DFT results

crystal	symmetry	method	result
GaNi6Fe5	Immm, orthorhombic	r2SCAN	site-resolved magnetic moment (Ga) -0.05 μ_B
Ag3BaF12	R-3c, rhombohedral	r2SCAN	site-resolved magnetic moment (Ag) 0.06 μ_B